CuAl2O4 (space group Fd-3m) (-1% uniaxial strain along [111]) was studied in r2SCAN meta-GGA, where its net magnetic moment μ equals 0.14 Bohr magnetons per atom.

Ag$_{3}$InSnBi (space group R3) (+3% shear deformation between [0001] and [1$\bar{1}$00]) was studied in DFT-LDA, where its density of states within about 0.2 eV of the Fermi energy equals 0.363 states/eV per atom.

GaNbO$_{4}$ (space group C2/m) (under uniaxial strain of +0.75% in the [100] direction) was studied in HSE06 hybrid DFT, where its calculated band gap equals 5.22 eV.

DyPtSb (space group I$\bar{4}$m2) (under 6 GPa pressure) was studied in DFT (PBEsol), where its net magnetic moment μ equals 0.00 Bohr magnetons per atom.

Within r2SCAN meta-GGA, Ni4AgPdSn8 (space group C2/m) (-3% biaxial strain in the (001) plane, other dimensions held) is found to have a density of states within about 0.4 eV of the Fermi energy of 0.301 states/eV per atom, an energy difference ΔE with respect to the unstrained lattice of 28.30 meV atom⁻¹ and an average in-plane normal stress (+ tensile, − compressive) of -8.393 GPa.

stannite Cu2ZnSiS4 (space group I-42m) (+0.8% biaxial strain in the (110) plane) was studied in DFT (PBEsol), where its median photon energy hν for optical transitions equals 5.295 eV, its energy difference ΔE with respect to the unstrained lattice equals 1.018 meV atom⁻¹ and its average in-plane normal stress (+ tensile, − compressive) equals 1.252 GPa.

H$_{2}$V$_{2}$O$_{5}$ (space group C2/m) (biaxially strained by +2.4% in the (001) plane) was studied in OFR2, where its density of states within about 0.2 eV of the Fermi energy equals 0.311 states/eV per atom, its near-E$_{F}$ spin polarization equals 100 % and its largest local magnetic moment (spin contribution) equals 1.036 μB.

Zn3CdHg2S6 (space group P1) was studied in optB86b-vdW, where its calculated min. direct gap equals 0.851 eV.

Within vdW-DF-cx, MnPd$_{9}$Au$_{2}$ (space group P4/mmm) (remark: doubtful: it includes the strain energy of another functional's geometry) is found to have a formation energy of -0.09 eV per atom.

Within DFT (PBEsol), HfTiMoPd (space group P4mm) is found to have an average volume per atom of 16.4 Å³/atom.

Within MGGAC, MgNa$_{2}$SnTe$_{4}$ (space group I$\bar{4}$) is found to have a calculated band gap of 2.09 eV.

LiCu$_{3}$ (space group Pm$\bar{3}$m) was studied in r2SCAN+SOC, where its formation energy equals 0.00 eV per atom.